| formula | space group | functional | result |
|---|---|---|---|
| Zr6ZnN | P-1, no. 2 | r2SCAN | shear modulus of elasticity 49.3 GPa; elastic modulus 128 GPa; Poisson's ratio ν 0.30; D_calc 6.59 g/cm3; B 106 GPa; elastic anisotropy (universal index) 0.95 |
| Sc2CoAg | P4/mmm, no. 123 | r2SCAN | density of states at the Fermi energy 0.57 per eV per atom |